Computed values

Crystal & Space group & Case & Method & Result & experimental value \\
\hline
B27 titanium monosilicide & - & +1% biaxial strain parallel to (001), zero out-of-plane strain & WC & density of states within about 0.2 eV of the Fermi energy 0.316 states/eV per atom & - \\
Cu3Rh & Cmmm & - & PBEsol & density of states within about 0.2 eV of the Fermi energy 0.711 states/eV per atom; avg. Fermi velocity vF 3.875 10⁵ m/s; Voigt–Reuss–Hill shear modulus 69.88 GPa; E_VRH 187.4 GPa; orientationally averaged unscreened plasma frequency 5.920 eV; (ρλ)_avg over directions 7.211 10⁻¹⁶ Ω m² & - \\
D019 Mn3Ge & - & -2.25% [0001] uniaxial strain, lateral dimensions fixed & OFR2 & density of states within about 0.2 eV of the Fermi energy 0.651 states/eV per atom; spin polarization P close to the Fermi level -25.04 %; maximum local spin moment 3.141 μ_B & unstrained Mn3Ge (hexagonal, P63/mmc): ordered moment 2 μB (for Mn, neutron diffraction) \\
Ca2Au & Cmce & -0.5% uniaxial strain along [100] & HSE06 & density of states within about 0.2 eV of the Fermi energy 0.618 states/eV per atom & - \\
Al3PdAg2Zr3 & P-62m & at the lattice parameters of Zr3Rh2PdAl3 & LDA & density of states within about 0.2 eV of the Fermi energy 0.509 states/eV per atom & - \\
AgSb2 & P-3m1 & at the lattice parameters of CdSb2 & MS2 & density of states within about 0.2 eV of the Fermi energy 0.464 states/eV per atom; avg. Fermi velocity vF 8.448 10⁵ m/s & - \\
VPd2Zn & P4/mmm & - & PBEsol & density of states within about 0.2 eV of the Fermi energy 0.617 states/eV per atom; avg. Fermi velocity vF 4.159 10⁵ m/s; Voigt–Reuss–Hill shear modulus 86.56 GPa; E_VRH 225.7 GPa; C11 347.6 GPa; C12 81.41 GPa & - \\
SnRuLu & P4/nmm & at the lattice parameters of LaRuSn & PBEsol & density of states within about 0.2 eV of the Fermi energy 0.730 states/eV per atom; orientationally averaged unscreened plasma frequency 3.213 eV; intraband plasma energy for polarisation parallel to the basal plane 3.294 eV; ħω_p,c 3.045 eV; (ρλ)_avg over directions 18.32 10⁻¹⁶ Ω m²; resistivity–mean free path product in the basal plane 17.58 10⁻¹⁶ Ω m² & - \\
HfAu2 & I4/mmm & - & r2SCAN & density of states within about 0.2 eV of the Fermi energy 0.484 states/eV per atom; avg. Fermi velocity vF 3.308 10⁵ m/s & - \\
MgTi3C & Pm-3m & at the lattice parameters of Ti3AlC & PBEsol & density of states within about 0.2 eV of the Fermi energy 0.562 states/eV per atom & - \\
TiVSiC3 & P3m1 & +2.4% shear, axes [11-20] and [1-100] & MS2 & density of states within about 0.2 eV of the Fermi energy 0.348 states/eV per atom & - \\
Rh2NiCu4 & I4/mmm & - & PBEsol & density of states within about 0.2 eV of the Fermi energy 1.138 states/eV per atom; spin polarization P close to the Fermi level -14.69 %; maximum local spin moment 0.292 μ_B & - \\
In3Se2S2 & C2/m & -4.5% biaxial strain in the (001) plane, other dimensions held & r2SCAN+D3(BJ) & density of states within about 0.2 eV of the Fermi energy 0.166 states/eV per atom; strain energy 45.28 meV atom⁻¹; average in-plane normal stress (+ tensile, − compressive) -7.808 GPa & - \\
ordered Ag2ZnIn0.5Ga0.5 & Cmmm & uniaxial [001] strain of +1.5% & r2SCAN & density of states within about 0.2 eV of the Fermi energy 0.272 states/eV per atom; strain energy 0.583 meV atom⁻¹; uniaxial stress (+ tensile, − compressive) 0.726 GPa & - \\
Mo4ZrN4 & I4/m & - & WC & density of states within about 0.2 eV of the Fermi energy 0.474 states/eV per atom & - \\
NbW2Ta2 & I4mm & - & HSE12s & density of states within about 0.2 eV of the Fermi energy 0.814 states/eV per atom & - \\